Sc12Ni6Bi (Im-3) / r2SCAN / plasma energy 1.70 eV / rms band velocity at the Fermi level 1.39 ×10⁵ m/s / electrical resistivity times electron MFP 28.6 ×10⁻¹⁶ Ω m²
Ni9Ga2Al (P4/mmm) / r2SCAN / plasma energy 3.98 eV / rms band velocity at the Fermi level 3.69 ×10⁵ m/s / electrical resistivity times electron MFP 12.8 ×10⁻¹⁶ Ω m² / lowest free-carrier plasma energy 3.75 eV / highest plasma frequency ωp in any direction 4.10 eV / best-axis ρλ 12.2 ×10⁻¹⁶ Ω m²
CaYMg14 (P4/mmm) / r2SCAN / plasma energy 4.36 eV / rms band velocity at the Fermi level 6.79 ×10⁵ m/s / electrical resistivity times electron MFP 18.9 ×10⁻¹⁶ Ω m² / lowest free-carrier plasma energy 3.70 eV / highest plasma frequency ωp in any direction 4.66 eV / best-axis ρλ 17.0 ×10⁻¹⁶ Ω m²
TiIrPdGa (I-4m2) / r2SCAN / plasma energy 1.69 eV / rms band velocity at the Fermi level 3.43 ×10⁵ m/s / electrical resistivity times electron MFP 64.0 ×10⁻¹⁶ Ω m² / lowest free-carrier plasma energy 1.48 eV / highest plasma frequency ωp in any direction 2.05 eV / best-axis ρλ 42.9 ×10⁻¹⁶ Ω m²